{"compound": "MnK2S2", "space_group": "Ibam, orthorhombic", "system": "-0.8% uniaxial strain parallel to [100]", "method": "DFT-PBEsol", "distance from sulfur to the furthest atom in its first coordination sphere [Å]": 2.404, "⟨ε⊥⟩ [%]": 0.281}
{"compound": "Ta2S5", "space_group": "Cmmm, orthorhombic", "method": "DFT (r2SCAN)", "distance from sulfur to the furthest atom in its first coordination sphere [Å]": 2.539}